Simulation summary

compound & system & method & remark & result \\
\hline
Zn$_2$SiO$_4$ in the amorphous state & reaction Si-O + HF → Si-F + H-O of one molecule with one Si-O bond, for the bond with the lowest-energy transition state found & PBE0-D3(BJ) on r2SCAN+rVV10 geometries & barely checked against measurements; a learned potential made the glass; probably about 0.2 eV too low, to judge by coupled cluster on molecules; the search is unsure in glasses with a metal; the molecule may have easier ways to react; a higher saddle may lie on the way; the molecule is no longer intact at the start & activation barrier (from the molecule's lowest state beside the bond) 0.68 eV \\
clean AlN(10$\bar{1}$0) surface & etch step *NH + HBr(g) → Br (on 1 Al) + *NH-H (HBr splitting its H-Br bond; once the site has reacted with 1 HBr), simulation cell of 0.93 nm² & r2SCAN+rVV10 & not checked against measurements & activation barrier (from the adsorbed state) 0.36 eV; transition-state energy (relative to the separated reactants) -0.34 eV; reverse barrier 1.97 eV \\
ZrO$_2$ in the amorphous state & reaction Zr-O + H2 → Zr-H + H-O of one molecule with one Zr-O bond, local geometry of one site picked for a low-energy final state: 2.16 Å bond from the attacked Zr (6 O ligands) to the leaving O (bound to 3 Zr, angles to the bond 101° and 102°) & r2SCAN+rVV10 & barely checked against measurements; a learned potential made the glass; other bonds change too; probably about 0.2 eV too low, to judge by coupled cluster on molecules; the search is unsure in glasses with a metal; the attacked bond doesn't fully break & activation barrier (from the molecule's lowest state beside the bond) 0.12 eV \\
α-quartz SiO2(0001) with 9.7 geminal silanols per nm² & etch step (*O)Si(OH)3 + H2O(g) + H2O(g) → *OH + H2O(g) + Si(OH)4(g) (H2O breaking the last Si-O back bond, with a second H2O as the proton's relay; once the site has reacted with 1 H2O), 1.44 nm² cell & RPBE//r2SCAN+rVV10 & r2SCAN+rVV10 missed its lab check on barriers; a higher saddle may lie on the way & activation barrier (from the adsorbed state) 2.77 eV; transition-state energy (relative to the separated reactants) 2.30 eV; reverse barrier (from the adsorbed products) 2.79 eV \\
clean (110) surface of molybdenum & reaction C4H9S* → C4H8 + SH* at a full inhibitor layer of butanethiol (bound by BuSH → C4H9S* + ½ H2; 5.9 per nm²), A = 1.54 nm² per cell & rev-vdW-DF2//r2SCAN+rVV10 & r2SCAN+rVV10 missed its lab check on layers' densities and losses; a higher saddle may lie on the way & activation barrier 1.64 eV; largest barrier from a minimum on the path itself 1.88 eV \\
Si$_{0.5}$Ge$_{0.5}$(100)-(2×1) with one H per dimer atom & etch step H2O2(g) → H2O (near the surface, with no covalent bond to it) + O (on the site's own Ge and its neighbour Si), with the surface's Ge-Si (the named bond) parted (the first reaction of H2O2 near the Ge-Si dimer bond of (*Si)2(*SiH)GeH), four-coordinate silicon site, initial bond distances 1.49 Å to hydrogen and 2.38, 2.39 and 2.44 Å to germanium, 1.22 nm² cell & rev-vdW-DF2//r2SCAN+rVV10 & r2SCAN+rVV10 missed its lab check on barriers; another bond may react more easily; one random arrangement of the alloy & activation barrier (from the adsorbed state) 0.50 eV; transition-state energy (relative to the separated reactants) 0.27 eV; reverse barrier 4.74 eV; overall barrier (largest rise from any state to a later one) 0.50 eV \\
bare cubic TaN(100), distorted & reaction H2 → H* + H* (on the surface's metal atoms), A = 1.54 nm² per cell & optB88-vdW//r2SCAN+rVV10 & r2SCAN+rVV10 missed its lab check on barriers; a structure isn't fully relaxed; its electronic state is in doubt; the ideal slab's distortion is peculiar to this cell & activation barrier (from the adsorbed state) 0.40 eV; transition-state energy (relative to the separated reactants) 0.32 eV \\
clean (111) surface of copper & reaction C6H6N* + NH3 → aniline + NH2* at a full inhibitor layer of aniline (bound by aniline → C6H6N* + ½ H2; 5.4 per nm²), A = 1.48 nm² per cell & r2SCAN+rVV10 & this method missed its lab check on layers' densities and losses; the reference surface relaxed to a lower form & activation barrier (from the adsorbed state) 0.94 eV; transition-state energy (relative to the separated reactants) 0.67 eV; reaction energy (from the separated reactants to the adsorbed products) -0.32 eV; reaction energy (from the separated reactants to the separated products) 0.38 eV; desorption energy of the gaseous product 0.69 eV \\